Computed values

low-density amorphous InGaZnO4 (4.75 g/cm³), Ga atom (with a share of the trapped electrons; neighbours O at 1.83, 1.93 and 2.04 Å; nearest metal In at 2.81 Å; 1.52 Å from the defect) at an O vacancy (charge 0; the missing O was bonded to 1 In and 2 Ga; nearest metals Ga at 1.5 Å, In at 1.9 Å, Ga at 2.7 Å, Zn at 3.2 Å and Zn at 3.3 Å) by r2SCAN meta-GGA (remark: such values missed their lab check; a learned potential made the glass) => ⁷¹Ga NMR quadrupolar coupling parameter C_Q 25.4 MHz, quadrupole asymmetry parameter η 0.77
H-terminated Si(110), neutral C atom on Si's site, in-plane supercell area 1.25 nm² by HSE06-D3(BJ)//r²SCAN+rVV10 (remark: r2SCAN+rVV10 missed its lab check) => energy change on moving the atom from the sixth layer to the top layer -1.38 eV, ΔE_seg(L6→L2), negative for favourable segregation -0.50 eV, energy change on moving the atom from the sixth layer to the third layer -0.11 eV, fourth-layer segregation energy, referenced to the sixth layer, negative if favourable -0.04 eV
monoclinic hafnium(IV) oxide (space group P2_1/c), Cr replacing Hf (Cr_Hf), most stable configuration of each charge state by r2SCAN meta-GGA (remark: not checked against measurements) => (0/-) CTL above the VBM 1.14 eV, pressure dependence of the (0/-1) level above EV, d(ET − EV)/dP 14 meV/GPa, pressure coefficient of EC − ε(0/-1) -9 meV/GPa
Cu at the Σ3 (112)[1-10] symmetric tilt grain boundary (coherent twin) in bcc Mo, substituting for Mo, 2.74 solute atoms per nm² by PBEsol + Landauer transport (remark: the same calculation in r2SCAN missed its lab check on pure metals' clean boundaries; may not be converged) => ΔγGB (specific resistance change from the clean GB) 0.121 fΩ m², ASR (area-specific resistance) 0.770 fΩ m², ⟨R⟩, average electron reflection probability 48.8 %, areal Landauer conductance 0.6340 ×10¹⁵ S/m²
diamond cubic elemental silicon (space group Fd-3m), Zn–C defect pair (Zn_Si–C_Si), net magnetization 2 μB (q = 0), 1 μB (q = -1) by HISS (remark: the spin is unsure; such values missed their lab check) => photon energy of vertical emission on electron capture at charge 0, if radiative 0.70 eV, vertical photoionization energy for electron emission from charge state -1 1.10 eV, vertical transition energy for radiative hole capture, initial charge state -1 0.32 eV, vertical photoionisation energy for hole release from charge state 0 0.72 eV
NiSi2/AlN/NiSi2 stack in short circuit ((0001)-oriented wurtzite film, Si-terminated (001) electrodes), t = 8 cation planes, NiSi2 (C1, fluorite) strained to film, abrupt, single-domain by PBEsol on r²SCAN+rVV10 geometries (remark: not checked against measurements; an electrode reconstructed) => internal electric field along the film normal (positive along the polarization) 3.8 MV/cm
monoclinic CoGe (space group C2/m), r2SCAN structure, axes b < c < a by PBEsol + Boltzmann transport with a constant mean free path (remark: the same calculation in r2SCAN missed its lab check; so anisotropic that a polycrystal's value can lie far from the mean) => Hall carrier density at 295 K from the absolute value of the average Hall coefficient 9.92 ×10²² cm⁻³, Hall-effect mobility at 295 K per nm of carrier mean free path 0.527 cm²/Vs
non-crystalline Zn2SiO4, reaction Si-O + H2O → Si-OH + H-O of one molecule with one Si-O bond, for the bond with the lowest-energy transition state found by r²SCAN+rVV10 (remark: barely checked against measurements; a learned potential made the glass; probably about 0.2 eV too low, to judge by coupled cluster on molecules; the search is unsure in glasses with a metal; the molecule may have easier ways to react; includes the molecule's move from another atom, where it may react more easily) => reaction barrier measured from the molecule's most stable state beside the bond 0.78 eV
ScCpCl adsorbed on Sc/Si-terminated ScSi(010) (axes c < a < b) by r²SCAN+rVV10//rev-vdW-DF2 (remark: the same calculation in rev-vdW-DF2 missed its lab check; the program warned about an electronic state) => formation energy w.r.t. Sc(s) + CH4(g) + HCl(g) + H2(g) 1.59 eV
tetragonal lead(II) titanate (space group P4mm), Ni replacing Pb (Ni_Pb) by HSE06 hybrid DFT => nearest-neighbour Ni–O distance, charge state +1 1.78 Å, distance of the Ni atom from the lattice site, charge +1 1.33 Å, nearest-neighbour Ni–O distance, charge state 0 1.86 Å, distance of the Ni atom from the lattice site, charge 0 1.42 Å, nearest-neighbour Ni–O distance, charge state -1 2.00 Å, distance of the Ni atom from the lattice site, charge -1 1.51 Å
wurtzite AlN with Ca on 16.7% of the cation sites and Ti on 16.7% of the cation sites, (0001) film at -1% biaxial strain, one quasi-random Al32Ca8Ti8N48 cell, single domain by DFT-LDA (remark: not checked against measurements) => stiffness coefficient C11 294 GPa, stiffness coefficient C12 147 GPa, stiffness coefficient C13 124 GPa, stiffness coefficient C33 251 GPa, stiffness coefficient C44 77 GPa
Si-N hydrolysis in SiF3-NHSiH3 (SiN cluster model, aqueous, ethylenediamine-assisted), associative attack at 1 molar etchant, with 3 more water molecules included explicitly by LC-ωPBE-D3(BJ)/SMD//B3LYP-D4 (remark: this method missed its lab check; the change with temperature is unreliable; another path, with a much lower barrier, may be taken instead; ωB97M-V's Si-N barriers are far below those from measured etch rates) => log₁₀(k_TST/s⁻¹) per bond (80 °C, [etchant] = 1 M) 5.8
Ru(acac)3 on clean Co(0001), undissociated, 0.68 molecules/nm² by rev-vdW-DF2 (remark: the same calculation in r2SCAN+rVV10 missed its lab check) => E_ads (negative for stable adsorption) -1.94 eV
pristine (111) facet of Cu, ordered monolayer of the carboxylic acid C7H5F9O2 (R-COOH → RCOO* + ½ H2, R = 1H,1H,2H,2H-perfluorohexyl), areal density 3.64 nm⁻², 2-molecule supercell by rev-vdW-DF2 (remark: this kind of calculation missed its lab check; such tilts were far too large) => average cant angle of the tails, measured from the surface normal 34 deg
rock salt ZnO with uncompensated vacancies on 4.17% of the O sites, Zn48O46 supercell, zero stress by HSE06 on r²SCAN+rVV10 geometries (remark: not checked against measurements) => valence band edge relative to the wurtzite VBM, with levels aligned at the anions 1.69 eV, lowest unoccupied level relative to that of the wurtzite phase, aligned at the anions 0.11 eV
gaseous TaO2⁺, singlet, cation of: tantalum dioxide by ωB97X-D3(BJ) => center-to-ligand Ta-O separation 1.686 Å, angle between two Ta–O bonds 104 deg